Calculated properties

Compound & Case & Theory & Remark & Result \\
\hline
cyclo[CH(CH₃)CH₂CH₂CH₂CH₂]* → cyclo[C(CH₃)CH₂CH₂CH₂CH₂]* + H* on the Si-terminated ZrSi₂(021) surface (axes c < a < b) & - & harmonic transition-state theory on r2SCAN+rVV10//rev-vdW-DF2 & the same calculation in rev-vdW-DF2 missed its lab check on barriers & 200 °C forward rate constant, log10(k/s⁻¹) 4.1; 300 °C forward rate constant, log10(k/s⁻¹) 5.7; 400 °C forward rate constant, log10(k/s⁻¹) 6.8; log10 kb (s⁻¹ per site, unit coverages) at 300 °C 0.1; log10 of the reactive sticking coefficient at 300 °C -6.8 \\
amorphous indium gallium oxide with an atomic In:Ga ratio of 3:1 & metal with a share of the trapped electrons at an O vacancy (charge 0) & LAK on r2SCAN geometries & such values missed their lab check; a learned potential made the glass; some sites may ionize in a larger cell; some sites aren't minima in HSE06 & average absolute value of e²qQ/h (C_Q) for ⁷¹Ga at 14 such sites occupied by gallium 18.2 MHz; smallest magnitude of the ⁷¹Ga quadrupole coupling constant C_Q over 14 sites where the metal is Ga 10.4 MHz; ⁷¹Ga nuclear quadrupole coupling constant C_Q (largest absolute value, 14 sites with Ga in that position) 29.5 MHz; std. dev. (1σ) of abs(C_Q) for ⁷¹Ga over 14 sites where the atom is Ga 5.4 MHz \\